First-principles data

r²SCAN with HSE06 band edges run on tetragonal SnMgAg2S4 (space group P-42m), N_S defect, in the growth limit that most favours this defect finished: formation energy E_f of the defect with charge +1 for a Fermi level at the top of the valence band = 4.34 eV, formation energy E_f of the defect with charge 0 for a Fermi level at the top of the valence band = 3.44 eV, formation energy E_f of the defect with charge -1 for a Fermi level at the top of the valence band = 4.34 eV
r²SCAN+rVV10 run on triclinic BiLiP2S6 (space group P-1) finished: nearest-neighbour P–S distance = 2.01 angstrom, nearest-neighbour Li–S distance = 2.58 angstrom, nearest-neighbour Bi–S distance = 2.80 angstrom